First-principles data

## NbRh2Zn (I4/mmm), sheared by +1.8% between the [001] and [110] axes
DFT-r2SCAN results
DOS within ~0.2 eV of EF: 0.351 states/eV per atom
⟨vF⟩: 5.894 10⁵ m/s
ΔE vs. the undeformed cell: 1.609 meV atom⁻¹
τ_shear: 1.953 GPa

## BaCrF6 (Fm-3m)
SCAN+rVV10 results
DOS within ~0.2 eV of EF: 1.002 states/eV per atom
spin polarisation of the electronic states near the Fermi level: 100 %
highest spin moment of any atom: 1.980 μB

## LuAu2 (P6/mmm)
DFT-PBEsol results
DOS within ~0.2 eV of EF: 0.621 states/eV per atom
⟨vF⟩: 5.925 10⁵ m/s

## ordered Ba0.5Sr0.5Ni3 (R-3m)
DFT-r2SCAN results
DOS within ~0.2 eV of EF: 0.853 states/eV per atom

## Cu7Cd (Fm-3m), ε_[001] = -0.75%, uniaxial
DFT-PBEsol results
DOS within ~0.2 eV of EF: 0.312 states/eV per atom
ΔE vs. the undeformed cell: 0.145 meV atom⁻¹
uniaxial stress (tension positive): -0.511 GPa

## SnSeTe (C2/m), biaxial ε∥ = -0.5%, (100) plane
DFT-HSE06 results
remark: doubtful: the average over energy may be far from the value at the Fermi level itself, and can even change the other way
DOS within ~0.2 eV of EF: 0.283 states/eV per atom

## SbTeSe3 (P2_1/m)
PBEsol+D3 results
DOS within ~0.2 eV of EF: 0.422 states/eV per atom

## β-MoNi4, +2% biaxial strain parallel to (110), zero out-of-plane strain
DFT (LDA) results
DOS within ~0.2 eV of EF: 1.095 states/eV per atom

## Ag3BiTe4 (C2/m)
DFT-HSE06 results
DOS within ~0.2 eV of EF: 0.293 states/eV per atom

## TiPdNiAl (P-6m2)
optB88-vdW results
DOS within ~0.2 eV of EF: 0.764 states/eV per atom

## W5Cu (P4/mmm)
DFT-HSE06 results
DOS within ~0.2 eV of EF: 0.425 states/eV per atom

## La2Pd4GeSb3 (P-4m2)
DFT-PBEsol results
remark: doubtful
DOS within ~0.2 eV of EF: 0.377 states/eV per atom